Simulation summary

## (100) As₂BaCuNi surface (I4̄m2), 8.4 Å film
GGA-PBE results
E_vac − EF: 3.83 eV

## (112̄0) AgCo surface (R3̄m), 9.3 Å film
EAM (force field) results
surface energy per unit area: 1.30 J/m2

## (110) orthorhombic AIS surface, 10.6 Å film
GGA-PBEsol results
EA: 5.04 eV

## (010) Ag₃Br₄Li surface (C2/m), 4.1 Å film
GGA-PBE results
surface energy per unit area: 0.10 J/m2

## (010) ordered Ta₀.₅Nb₀.₅P surface (Pc), 14.1 Å film
GGA-PBEsol results
E_vac − EF: 4.07 eV

## ordered Sn₀.₂₅Si₀.₂₅Ge₀.₅ (Cm)
PET-OMAD-S (machine-learned potential) results
V/N: 24.6 Å³/atom

## (100) CGe₂Si₂Sn surface (Imm2), 3.6 Å film
optB88-vdW results
EA: 3.95 eV

## (110) rutile germania surface, 9.5 Å film
SevenNet-l3i5+D3(BJ) (machine-learned potential) results
surface energy per unit area: 1.30 J/m2

## (101̄0) Ca₂F₆Pb surface (P3̄m1), 7.0 Å film
GGA-PBE results
average nearest-neighbour interatomic distance: 2.259 Å
film thickness t from the outermost nuclear positions: 5.913 Å
closest atom–atom distance: 2.114 Å

## tetragonal PTO (P4mm), Ba_Pb, 1 in 6
GGA-PBEsol results
a-axis lattice constant: 3.887 Å
average nearest-neighbor distance at the 8-coordinate dopant site: 2.751 Å

## LuMg (P6̄m2)
GGA-PBE results
avg. Fermi velocity vF: 3.450 10⁵ m/s

## ordered Sn₀.₅Si₀.₅C (P3m1), neutral V_C (next to 1 Si), 32-atom cell
RPBE results
remark: doubtful
net spin magnetic moment per cell: 0.438 μ_B
largest atomic spin magnetic moment: 0.196 μ_B

## SnC (tin carbide) (P3m1), O_C (site 1 of 3), 1 in 12
PW91 results
density of electronic states g(E) within roughly 0.4 eV on either side of the Fermi level: 0.132 states/eV per atom

## (112̄0) ordered In₀.₅Al₀.₅P₀.₅Sb₀.₅ surface (P3m1), 8.5 Å film
r²SCAN results
remark: doubtful: it includes the strain energy of another functional's geometry
surface energy per unit area: 0.33 J/m2

## (112̄0) HgTe₃Zn₂ surface (P3m1), 4.4 Å film
PET-OMat-S+D3(BJ) (machine-learned potential) results
surface energy per unit area: 0.31 J/m2

## (001) FeSi-type AlPd surface, 9.8 Å film
SevenNet-l3i5 (machine-learned potential) results
surface energy per unit area: 1.28 J/m2